1. diamond cubic Si in Fd-3m, N on Si's site next to interstitial H, charge 0, atom: Si with 1 H at 1.47 Å and 3 Si at 2.32 to 2.33 Å, 1.5 Å from the defect: r2SCAN ΔSCF (remark: such values missed their lab check; one k-point can split like atoms by about 0.3 eV; the frozen core may make Si's shifts 10 to 20% too large; r2SCAN's shift here is over 100% off that measured for like bonds) initial-state term of ΔE$_B$(Si 2p) (defective minus perfect crystal) -0.49 eV, final-state term of the Si 2p CLS (referenced to the defect-free bulk) 0.18 eV
2. H/Si$_{0.5}$Ge$_{0.5}$(100)-(2×1) (1 H per dimer atom) + HF (0.8 nm⁻²), recoil ejection of GeH2 from the surface, kick along the outward normal to the group GeH2 as a whole, which has 1 Ge-Si and 1 Ge-Ge bonds to the surface and whose Ge lies 1.38 Å below the highest atom, 1.22 nm² cell at 0 K, one trajectory after a recoil of 5.391 eV: r2SCAN molecular dynamics max. GeH$_2$ restoring force 3.24 eV/Å, GeH$_2$ rise at max. force 1.13 Å, polar ejection angle θ of GeH$_2$ at the moment of escape 13 deg, parallel kinetic energy E$_∥$ of GeH$_2$ on clearing the surface 0.00 eV, ro-vibrational KE of GeH$_2$ upon detachment from the surface 0.01 eV, kinetic energy in the slab upon escape of the GeH$_2$ species 0.68 eV
3. aqueous cleavage of the Si-O bond of Si(OH)-O at a corner of the cage Si4O6, whose other corners bear H (a cluster model of SiO2) by OH⁻, 3 extra explicit H2O, [etchant] = 1 M, associative pathway: ωB97M-V/C-PCM//B3LYP-D4 (remark: this method missed its lab check) ΔG of the reactant complex vs. separated reactants (25 °C) -37.7 kJ/mol, Gibbs activation energy ΔG‡ of TS1 measured from the separate reactants (2 H transfers with formation of the Si-O bond, 25 °C) 24.7 kJ/mol, relative Gibbs energy of the intermediate adduct (25 °C, separated reactants taken as zero) -28.2 kJ/mol, Gibbs energy at 25 °C of the second transition state, where the silicon–oxygen bond breaks, referenced to infinitely separated reactants -21.1 kJ/mol, Gibbs energy ΔG of the post-reactive complex relative to the reactants at infinite separation (25 °C) -98.4 kJ/mol
4. monoclinic ZrO$_2$ in P2$_1$/c, niobium-for-zirconium substitution, most stable configuration of each charge state: r2SCAN meta-GGA (remark: the supercell may bias an open shell's anisotropy; not checked against measurements) formation energy sensitivity to equibiaxial tensile strain in the (001) plane for the defect with charge 0, ∂E$_{form}$/∂ε 48 meV/%, slope of defect formation energy vs. axial tensile strain, uniaxial stress in the [100] direction, q = 0 7 meV/%
5. cleavage of the Si-N bond in Si(NH$_2$)$_2$F-NHSiH$_3$ (a Si3N4 model cluster) by aqueous F⁻, 1 further explicit water, etchant at 1 mol/L, associative path: ωB97M-V/SMD//B3LYP-D4 (remark: this method missed its lab check; the change with temperature is unreliable; with so few waters the separated reactants lie too high, so the etchant seems too reactive; ωB97M-V's Si-N barriers are far below those from measured etch rates) largest free energy barrier at 80 °C measured from the reactants or any preceding minimum 85.0 kJ/mol, log10 of the reaction rate per bond in 1/s from the Eyring equation at 80 °C with 1 M etchant 0.3
6. one Ca atom on free-standing monolayer 1H-MoS2 with two S vacancies, one in each face and as close as they can be, at the transition state for passing through: r2SCAN+rVV10 deformation energy, E$_{def}$, of the 2D sheet 4.82 eV
7. cleavage of the Si–N bond of the silicon nitride cluster model Si(NHSiH$_3$)$_3$-NH$_2$ by HCl in aqueous solution, 3 extra explicit H2O, [preassociated etchant] = 1 M, associative mechanism: r2SCAN-D4/SMD//B3LYP-D4 (remark: this method missed its lab check; ωB97M-V's Si-N barriers are far below those from measured etch rates) largest free energy barrier at 25 °C measured from the reactants or any preceding minimum 62.0 kJ/mol, log10 of the pseudo-first-order Eyring rate constant per bond in s⁻¹ at 25 °C and 1 mol/L preassociated etchant 1.9
8. gas-phase ion-pair formation e⁻ + Hf(NMe2)(OH) → Hf(OH)⁺ + NMe2⁻ + e⁻: PBE0-D3(BJ)//ωB97X-D3(BJ) (remark: not checked against measurements) reaction threshold energy from thermochemistry at 0 K 9.83 eV
9. a-Al$_2$O$_3$ surface at a coverage of 7.2 F nm⁻², etch step *AlF + HF(g) → *AlF-F + H (on 1 O) (HF splitting its H-F bond), at a site with one Al that starts bonded to F at 1.78, O at 1.80, O at 1.88, O at 1.88 and O at 1.88 Å, 1.11 nm² cell: rev-vdW-DF2//r2SCAN+rVV10 (remark: not checked against measurements; a lower path may exist; a surface atom is also pulled from its site; one patch of a glass that a learned potential made; one site of one small amorphous model; the surface is metastable, as it has a lower form) activation energy E$_a$ with respect to the adsorbed reactant state 0.42 eV, ΔE$_{TS}$ vs. isolated reactants -0.50 eV, backward activation energy E$_a$,b 0.85 eV
10. Ga$_2$O$_3$ with an amorphous structure, O atom (bonded to 3 Ga; 3.97 Å from the defect) at an O vacancy holding one H (charge +1; as H on metal; the missing O was bonded to 4 Ga; nearest metals Ga at 1.8 Å, Ga at 2.1 Å, Ga at 2.2 Å, Ga at 2.3 Å and Ga at 3.4 Å): LAK on r2SCAN geometries (remark: such values missed their lab check; a learned potential made the glass) ¹⁷O quadrupole coupling constant (C_Q) 5.04 MHz
11. Ge-H bond breaking in Ge(OH)$_3$-H (etch species: HF$_2$⁻, solvent: water), 3 extra explicit H2O, [etchant] = 1 M, associative pathway: r2SCAN-D4/SMD//B3LYP-D4 (remark: this method missed its lab check; ωB97M-V's barriers for Ge and SiGe are far above those from measured etch rates) largest free energy barrier at 25 °C measured from the reactants or any preceding minimum 87.7 kJ/mol, log10 of the reaction rate per bond in 1/s from the Eyring equation at 25 °C with 1 M etchant -2.6
12. α-AlF3(01-12) at its fivefold site, reaction Al(NMe2)* + 2 F* → Al vacancy + AlF2(NMe2)(g) at a top Al atom (originally bonded to 5 F), 1.92 nm² cell: r2SCAN+rVV10 (remark: not checked against measurements; a state may be metastable) E$_{des}$ of the etch product 5.37 eV
13. Hf$_{0.5}$Zr$_{0.5}$O$_2$:Co (3.12 cat%) in the monoclinic P21/c phase with compensating V_O on 1.56% of sites, fully relaxed Zr$_{16}$Hf$_{15}$CoO$_{63}$ supercell, one special quasi-random structure: HSE06 hybrid DFT (remark: not checked against measurements) shortest cell edge in the pseudocubic setting 5.142 Å, second-longest pseudocubic lattice parameter 5.178 Å, pseudocubic long-axis length 5.311 Å
14. ZrRu$_2$ in P6$_3$/mmc, r2SCAN-relaxed structure: HSE06 hybrid DFT v$_F$ (Fermi-surface average) 3.23 ×10⁵ m/s
15. amorphous InGaZnO_x (In/Ga/Zn molar ratio 1/3/6), O atom (of a hydroxyl; neighbours Zn at 1.98 Å (which has 4 O), In at 2.13 Å (5 O); H at 0.970 Å; 0.97 Å from the defect) at an O vacancy holding two H (charge +2; as one H on metal and a hydroxyl; the missing O was bonded to 1 Ga and 3 Zn; nearest metals Ga at 1.8 Å, Zn at 2.1 Å, Zn at 2.3 Å, Zn at 2.8 Å and Zn at 3.3 Å): r2SCAN ΔSCF (remark: a learned potential made the glass; the structure isn't a minimum in HSE06; without the cell's charged background, about 0.2 eV higher per unit of positive charge) oxygen 1s core-level binding energy minus its mean value in the film without defects 1.16 eV
16. isolated neutral Cr–Kr diatomic system, zero of energy at infinitely separated atoms, lowest electronic state obtained: scalar-relativistic ωB97M-V (remark: not checked against measurements) interaction potential at an internuclear distance of 1.2 Å 54.08 eV, interaction potential at an internuclear distance of 1.3 Å 36.37 eV, interaction potential at an internuclear distance of 1.4 Å 24.69 eV, interaction potential at an internuclear distance of 1.5 Å 16.81 eV, interaction potential at an internuclear distance of 1.6 Å 11.46 eV, interaction potential at an internuclear distance of 1.8 Å 5.327 eV
17. aqueous reaction of HF with the In-silicate model cluster [In(OH)$_3$-OSi(OH)$_3$]⁻ to break the In-O bond, plus 3 explicit H2O, etchant conc. 1 M, route beginning with attachment of the incoming group to the metal: r2SCAN-D4/SMD//B3LYP-D4 (remark: this method missed its lab check; includes the metal's uptake of water; the metal may hold too few waters; forms with a further bridge, which can be much lower, were left out) ΔG of the reactant complex vs. separated reactants (25 °C) -37.3 kJ/mol, relative Gibbs energy of TS1 (In-F formation, 25 °C, separated reactants taken as zero) -10.2 kJ/mol, relative free energy ΔG of IM1 at 25 °C (bond still intact, new ligand other than water at the metal centre, separated reactants taken as zero) -46.0 kJ/mol, ΔG(separated reactants → TS2) at 25 °C with 2 H transfers in TS2 -18.3 kJ/mol, Gibbs energy of the 2nd intermediate with respect to the infinitely separated reactants at 25 °C (bond retained, new group other than water coordinated to the metal) -28.1 kJ/mol, relative Gibbs energy of TS3 (In-O scission, 25 °C, separated reactants = 0) -12.5 kJ/mol
18. TaSi$_2$ in P6$_2$22, fluorine in an interstitial position, energetically most favorable site, gaseous F$_2$ as the F reservoir: PBEsol on rescaled r2SCAN geometries (remark: not checked against measurements) dissolution energy neglecting zero-point vibrations 1.05 eV, ZPE-corrected solution energy (ZPE from r2SCAN) 1.09 eV
19. Mo adatom on free-standing monolayer 2H-MoS$_2$: rev-vdW-DF2 (remark: the same atoms are lower as another defect; such values missed their lab check) (0/1+) charge transition level above the VBM 0.81 eV, (0/1+) charge transition level below the CBM 0.91 eV, CTL (+1/0) w.r.t. vacuum -5.35 eV, (1-/0) charge transition level above the VBM 1.68 eV, (1-/0) charge transition level below the CBM 0.05 eV, CTL (0/-1) w.r.t. vacuum -4.48 eV
20. one Rh atom on free-standing pristine monolayer 1T-PtSe2, where it lands, in a periodic sheet of 48 atoms: r2SCAN+rVV10 E$_{HOMO}$ − E$_{vac}$ (atom side) -4.80 eV, LUMO energy referenced to vacuum at the atom-bearing face -4.59 eV
21. a-HfO$_2$/a-InGaZnO$_4$ stack, O atom (bonded to 3 Ga at 1.87 to 1.92 Å; 3.0 Å from the defect's centre; 4.6 Å into the amorphous InGaZnO4 from the interface) at an O vacancy (charge +2; 6.5 Å into the amorphous InGaZnO4 from the interface) in a stack: HSE06 hybrid DFT (remark: one small model of the interface) ground-state IAO charge of O -0.78 e
22. Cu/Co(0001) (single Cu adatom, 0.25 ML S): r2SCAN+rVV10 (remark: this method missed its lab check on metal adatoms; the added element's arrangement is assumed) adsorption energy relative to the free atom (negative = bound) -3.890 eV
23. α-GaN, manganese-for-gallium substitution complexed with a vacancy on the gallium sublattice, spin state with total moment 1 μB for defect charge +2 and 2 μB for defect charge +1: HSE06 hybrid DFT (remark: the spin is unsure; may be a broken-symmetry spin state; such values missed their lab check) structural relaxation energy of the q = +2 state from the atomic positions of the q = +1 state 0.65 eV, Huang–Rhys factor in charge state +2, starting from the geometry of charge state +1 17, ħΩ (charge +2, +2/+1 configuration coordinate) 33 meV, structural relaxation energy of the q = +1 state from the atomic positions of the q = +2 state 0.61 eV, Huang–Rhys factor in charge state +1, starting from the geometry of charge state +2 16, ħΩ (charge +1, +2/+1 configuration coordinate) 33 meV
24. Re in P6$_3$/mmc, Cd_Re at the (0001) I2 stacking fault: PBEsol on r2SCAN geometries (remark: not checked against measurements; the reference site may not be converged) segregation energy at the site closest to the fault plane (negative = bound) 0.012 eV, segregation energy at the lowest-energy site near the fault (negative = bound) -0.031 eV
25. reaction (Cp)* → CHCHCHCHCH* on Al-terminated θ-CuAl2(001): r2SCAN+rVV10//rev-vdW-DF2 (remark: the same calculation in rev-vdW-DF2 missed its lab check) reaction barrier measured from the adsorbed reactant 1.49 eV
26. HCOOH* + F* → HCOO* + HF* step on the (111) surface of Mo: RPBE//rev-vdW-DF2 (remark: not checked against measurements) energy of reaction with all species adsorbed separately 0.47 eV
27. [Pt(OH)(H$_2$O)$_3$]+ in water, square planar, S = 0: ωB97M-V/SMD//B3LYP-D4 with no outer waters WBI(Pt–OH) 0.57, lowest Pt–H2O bond order (Wiberg) 0.28, max. WBI(Pt–OH2) 0.36
28. AlN in P6$_3$mc, Sc substituting for Al at the I1 intrinsic stacking fault on (0001), charge state 0: r2SCAN meta-GGA scandium Bader net charge at the nearest site to the fault plane 1.88 e, d$_{min}$(Sc–X) at the site nearest the fault plane, X = any neighboring atom 2.038 Å, Q$_{Bader}$(Sc), far from the fault 1.88 e, nearest-neighbor distance of Sc far from the fault 2.038 Å, relaxation volume far from the fault 7.1 Å^3
29. YIr2Si2 in P4/nmm, r2SCAN structure: PBEsol + Boltzmann transport with a constant mean free path (remark: the same calculation in r2SCAN missed its lab check; so anisotropic that a polycrystal's value can lie far from the mean) ordinary R$_H$ at 295 K (H ∥ a, low-field limit, negative if electron-like) 3.65 ×10⁻¹⁰ m³/C, ordinary weak-field Hall coefficient at 295 K with the field along the c axis (negative for electron-like carriers) 0.103 ×10⁻¹⁰ m³/C, ordinary ⟨R$_H$⟩ (295 K, B → 0, orientation average) 2.46 ×10⁻¹⁰ m³/C
30. interstitially incorporated Mo in amorphous La$_2$O$_3$, mean over the most stable site of each cell: DD-PBE0 on r2SCAN geometries (remark: not checked against measurements; a learned potential made the glass; charge or spin leaves the guest in some cells; this method may prefer other sites) (1+/3+) charge transition level above the VBM 3.93 eV
31. Ga-doped tetragonal (P42/nmc) Hf$_{0.5}$Zr$_{0.5}$O$_2$ with Ga on 6.25% of cation sites and compensating vacancies on 1.56% of O sites, ε$_{xx}$ = ε$_{yy}$ = -2% referred to the polar phase's (001) plane, this phase's own lowest-energy orientation, one SQS realization, Hf$_{15}$Zr$_{15}$Ga$_2$O$_{63}$: r2SCAN+rVV10 (remark: this method missed its lab check; the tetragonal cell is distorted, and is tetragonal only on average) mean strain-clamped static permittivity, electronic plus ionic 33.4, out-of-plane static dielectric constant at fixed strain, with the fourfold axis along the film normal 18.8, lowest principal static κ at fixed strain 18.8, intermediate principal value of the clamped static dielectric tensor 34.7, highest principal static k value at fixed strain 46.7
32. amorphous InGaZnO4, O atom (bonded to 1 In, 1 Ga and 1 Zn; to 1 In, 1 Ga and 2 Zn without the defect; 2.31 Å from the defect) at an O vacancy (charge +2; the missing O was bonded to 1 In and 3 Zn; nearest metals Zn at 2.2 Å, In at 2.2 Å, Zn at 2.4 Å, Zn at 2.5 Å and Zn at 3.3 Å): HSE06 on r2SCAN geometries (remark: such values missed their lab check; a learned potential made the glass) ¹⁷O quadrupole coupling constant (C_Q) 5.00 MHz